Simulation summary

Calculations on the tetragonal CuAlSe2(110)/tetragonal CuGaS2(110) interface with r2SCAN+rVV10 yield a work of separation of 1.31 J/m2, a shortest distance across the interface of 2.23 Å and an interface dipole potential of -0.0248 eV.

Calculations on the tetragonal SmSF(001)/tetragonal ZrO2(001) interface with r2SCAN+rVV10 yield a work of separation of 1.18 J/m2, a shortest distance across the interface of 2.27 Å and an interface dipole potential of 0.358 eV.

With r2SCAN+rVV10 with HSE06 band edges, we obtain for trigonal SiO2(01-11) covered by cubic SrCl2(110) a valence band offset E_v(film) − E_v(substrate) of 0.433 eV and a conduction band offset E_c(film) − E_c(substrate) of -0.784 eV.

With r2SCAN+rVV10 with HSE06 band edges, we obtain for the 2D heterostructure ZrSeS/GaS (remark: this method failed a lab check: barrier for holes) a valence band offset E_v(bottom layer) − E_v(top layer) of -0.568 eV.